At the r2SCAN+rVV10 level, Ag3 Br1 I2 (I4/mmm) shows a magnetic moment of 0.00 μB/atom.
At the r2SCAN meta-GGA level, aluminum arsenate (AlAsO₄) (I-4) shows a magnetic moment of 0.00 μB/atom.
At the r2SCANh level, trilithium heptaphosphide (Li₃P₇) (P2₁2₁2₁) shows a magnetic moment of 0.00 μB/atom.
At the r2SCAN+rVV10 level, strontium rhodium hydride (Sr₂RhH₅) (I4mm) shows a magnetic moment of 0.00 μB/atom.
At the r2SCAN meta-GGA level, cadmium metatantalate (CdTa₂O₆) (Cmc2₁) shows a magnetic moment of 0.00 μB/atom.
According to r2SCAN meta-GGA, Ac2MgTiO6 (C2/m) has a magnetic moment of 0.00 μB/atom.
According to r2SCAN meta-GGA, potassium platinum gold carbide (K₃PtAuC₄) (P6₃mc) has a magnetic moment of 0.00 μB/atom.
At the HSE06 hybrid DFT level, NiAs-type manganese(II) oxide (P6₃/mmc) shows a magnetic moment of 0.00 μB/atom.
At the r2SCAN+rVV10 level, K3GdF6 (P-3m1) (remark: the magnetic order is undecided) shows a magnetic moment of 0.70 μB/atom.
According to r2SCAN meta-GGA, cesium palladium telluride (Cs₂Pd₃Te₄) (Fmmm) has a magnetic moment of 0.00 μB/atom.
At the r2SCAN meta-GGA level, Cs2PdI6 (Fm-3m) shows a magnetic moment of 0.00 μB/atom.
At the r2SCAN+U level, V3OF5 (Pmn21) shows a magnetic moment of 0.89 μB/atom.